DFT results

CaYRhGa (space group Amm2), (010) surface, 8.1 Å film / PBEsol / density of states within about 0.2 eV of the Fermi level: 0.623 states/eV per atom
Bi4TeS5 (space group Pmn21) / rev-vdW-DF2 / formation energy: -0.4 eV per atom
Mo5 Nb1 (space group C2/m), neutral Mo-on-Nb antisite, 36-atom supercell, Nb-rich conditions / PET-MAD-S 1.6 (machine-learned potential) / formation energy: 0.3 eV
Al1 Au4 Ga1 Y6 (space group I4/mmm) / vdW-DF (remark: doubtful: it includes the strain energy of another functional's geometry) / energy of mixing from Y3Au2Al and Y3Au2Ga in the P4/mmm structure: 2.689 meV/atom